DFT results

compound	system	theory	remark	scissile N–N bond length [angstrom]	Mayer bond order for the nitrogen–nitrogen bond being cleaved	Rh-N distance of the shorter forming bond [angstrom]	Mayer bond order of the shorter incipient Rh-N bond	interatomic distance of the longer forming Rh-N bond [angstrom]	Mayer bond order, Rh-N, longer of the forming bonds
gas-phase transition state leading from Rh(CH<sub>2</sub>CHCH<sub>2</sub>)(CO)<sub>2</sub> and N<sub>2</sub>H<sub>4</sub> to the oxidative-addition product Rh(CH<sub>2</sub>CHCH<sub>2</sub>)(NH<sub>2</sub>)<sub>2</sub>(CO)<sub>2</sub>	S = 0 pathway	ωB97X-D3(BJ)	spin-contaminated	2.01	0.57	2.00	0.64	2.23	0.53